With r²SCAN, we obtain for HfPN3 (space group No. 15) a m*_pol (electron) of 1.3 m_e. Calculations on MoMgCa2O6 (space group No. 12) with r²SCAN yield a m*_pol (electron) of 4.6 m_e and a hole polaron effective mass of 8.7 m_e. With r²SCAN, we obtain for VMgCuO4 (space group No. 63) a m*_pol (electron) of 26 m_e. With r²SCAN+rVV10 and r²SCAN, we obtain for In2Au2Se3S (space group No. 5) a m*_pol (electron) of 0.55 m_e. With r²SCAN, we obtain for LaAsO3 (space group No. 11) a m*_pol (electron) of 2.4 m_e. With r²SCAN, we obtain for Ga3LaCaOS6 (space group No. 4) a m*_pol (electron) of 0.98 m_e. Calculations on Bi2Pd4Zr3Sb2 (space group No. 121) with r²SCAN yield a m*_pol (electron) of 0.63 m_e. Calculations on Y2O2(CO3) (space group Cmcm) with r²SCAN yield a m*_pol (electron) of 2.6 m_e. With r²SCAN, we obtain for orthorhombic SrH2 a m*_pol (electron) of 0.98 m_e. Calculations on Ca8N4S (space group No. 216) with r²SCAN yield a m*_pol (electron) of 2.0 m_e and a hole polaron effective mass of 4.7 m_e. With r²SCAN, we obtain for La2Ti2O7 (space group Cmc21) a m*_pol (electron) of 6.0 m_e. With r²SCAN+rVV10 and r²SCAN, we obtain for AsS2 (space group No. 5) a m*_pol (electron) of 1.3 m_e.